[r²SCAN + T-matrix and Boltzmann transport] monoclinic HfO2 (P2_1/c, No. 14), hydrogen interstitial defect (H_i), charge +1, no free-carrier scattering, 1e20 defects/cm³, averaged over directions (remark: this method missed its lab check on dopants that give free carriers; the defect's scattering is probably a little low; the host's anharmonic force constants fit less well than usual): lattice thermal conductivity κ_L at room temperature for a boundary mean free path of 20 nm = 5.18 W m-1 K-1, lattice thermal conductivity κ_L at room temperature for a boundary mean free path of 100 nm = 8.06 W m-1 K-1, lattice thermal conductivity κ_L at room temperature for a boundary mean free path of 1000 nm = 11.2 W m-1 K-1
[r²SCAN+rVV10] isolated slab with 5 metal-atom layers built from bulk ferroelectric Pca21 Hf0.5Zr0.5O2 in the (111) orientation, polar axis c, Hf and Zr in alternate planes, at +3% biaxial strain, bare (remark: this method missed its lab check): (d_1,2 − d_bulk)/d_bulk for cation planes numbered from the +P face = -2.1 %, (d_2,3 − d_bulk)/d_bulk for cation planes numbered from the +P face = -0.1 %, (d_3,4 − d_bulk)/d_bulk for cation planes numbered from the +P face = -0.9 %, (d_4,5 − d_bulk)/d_bulk for cation planes numbered from the +P face = -1.9 %
[RPBE//r²SCAN+rVV10] Cl/Si(001)-(2×1), neutral C atom on Si's site, 2.36 nm² cell (remark: r2SCAN+rVV10 missed its lab check): E(layer 6) − E(layer 9) = -0.03 eV
[PBEsol] the Ni vacancy on Al-terminated CsCl-type NiAl(210), ideal cut, lowest-energy termination (remark: the same calculation in r2SCAN missed its lab check on pure metals' adatoms): E_m (∥ [001]) = 1.28 eV, Q_∥ (E_f + E_m) for diffusion parallel to [001], stoichiometric crystal at 300 °C = 1.78 eV